Computed values

r2SCAN+rVV10 gives Sr3CoC3P2N [#6] an E_mix (ref. Sr3CoC3N3 and Sr3CoC3P3, both P63/m) of 10.07 meV per atom.

r2SCAN50 predicts that Sr6Co2C6P5N [#6] has an E_mix (ref. Sr3CoC3N3 and Sr3CoC3P3, both P63/m) of 2.796 meV per atom.